First-principles data

amorphous InGaZnO4 (cooled at 270 K/ps), Ga atom (bonded to 4 O; to 5 O without the defect; 2.38 Å from the defect) at an O vacancy holding two H (charge +2; as one H on metal and a hydroxyl; the missing O was bonded to 2 Ga and 1 Zn; nearest metals Ga at 1.8 Å, Zn at 1.9 Å, Ga at 2.4 Å, In at 2.8 Å and Zn at 3.6 Å) by LAK on r2SCAN geometries (remark: such values missed their lab check; a learned potential made the glass; includes a lasting rearrangement of the glass; the sign means little, as η is near 1) => quadrupole coupling C_Q of ⁷¹Ga 27.2 MHz
amorphous Ga2O3, Ga atom (bonded to 5 O; 3.93 Å from the defect) at an O vacancy holding one H (charge -1; as H on metal; the missing O was bonded to 3 Ga; nearest metals Ga at 1.8 Å, Ga at 1.9 Å, Ga at 2.4 Å, Ga at 3.3 Å and Ga at 3.6 Å) by HSE06 on r2SCAN geometries (remark: such values missed their lab check; a learned potential made the glass; metals trap two of the electrons, and in HSE06 such forms are almost never as stable as charge +1) => quadrupole coupling C_Q of ⁷¹Ga -13.7 MHz
non-crystalline In–Ga–Zn oxide with [In]:[Ga]:[Zn] = 1:3:2, Ga atom (bonded to 4 O; 3.38 Å from the defect) at interstitial H (charge +1; as a hydroxyl; nearest metals Ga at 2.4 Å, Zn at 2.5 Å, Ga at 2.9 Å, In at 3.0 Å and In at 3.0 Å) by LAK on r2SCAN geometries (remark: such values missed their lab check; a learned potential made the glass) => quadrupole coupling C_Q of ⁷¹Ga -12.6 MHz